PBEsol ΔSCF on HSE06 geometries run on SiO2/4H-SiC structure with polar interfaces, C atom (bonded to 1 C at 1.58 Å and 3 Si at 1.91 to 1.95 Å; 1.7 Å from the defect's centre; 3.2 Å into the 4H-SiC from the interface at the C face (000-1) of 4H-SiC) at a Si vacancy (charge +1; spin moment 1 μB; 3.8 Å into the 4H-SiC from the interface at the C face (000-1) of 4H-SiC) in a stack (remark: atoms' shifts narrowly missed their lab check; one small model of the interface; atoms move off their sites) finished: C 1s ΔBE (initial-state part, ref. mean BE inside 4H-SiC without the defect) = 1.22 eV, total minus initial-state C 1s core-level shift, both referenced to the mean line inside defect-free 4H-SiC = -0.07 eV